First-principles data

| Crystal | Case | Functional | Distance from Fe to N (the 6 nearest N) [Å] |
|---|---|---|---|
| β-silicon nitride | iron interstitial, neutral, 2 unpaired electrons | PBEsol | 2.46 |